{"compound": "InScO3", "space_group": "Cm, No. 8", "method": "MACE-MPA-0 (machine-learned potential)", "formation energy [eV per atom]": -2.6}
{"compound": "In8Te3Se3S2", "space_group": "Pm, No. 6", "method": "DFT (LDA)", "remark": "doubtful: it includes the strain energy of another functional's geometry", "formation energy [eV per atom]": -0.4}
{"compound": "ordered InSb0.625As0.375", "space_group": "Pm, No. 6", "method": "PET-OMat-S (machine-learned potential)", "formation energy [eV per atom]": -0.1}
{"compound": "CsCl-type LiAu", "method": "DFT-PBE", "formation energy [eV per atom]": -0.5}
{"compound": "Sr3V2O5F2", "space_group": "I4/mmm", "method": "PBE+U", "formation energy [eV per atom]": -3.2}
{"compound": "InGaAl2N4", "space_group": "P-42m", "method": "DFT-PBEsol", "formation energy [eV per atom]": -0.8}
{"compound": "WTaSe4", "system": "2D slab", "method": "DFT (r2SCAN)", "remark": "doubtful: it includes the strain energy of another functional's geometry", "formation energy [eV per atom]": -0.7}
{"compound": "Cu2LaGdGe4", "space_group": "Immm, No. 71", "method": "PBE+U", "formation energy [eV per atom]": -0.5}
{"compound": "Ru2CoHf2Si4", "space_group": "Imm2, No. 44", "method": "DFT-PBE", "formation energy [eV per atom]": -0.5}
{"compound": "TiIn", "space_group": "P4/mmm", "method": "DFT (r2SCAN)", "formation energy [eV per atom]": -0.3}
{"compound": "Cu2SeSO8", "space_group": "Amm2, No. 38", "method": "DFT-PBEsol", "formation energy [eV per atom]": -0.9}
{"compound": "AgInS2", "space_group": "P3m1", "method": "DFT-PBEsol", "formation energy [eV per atom]": -0.3}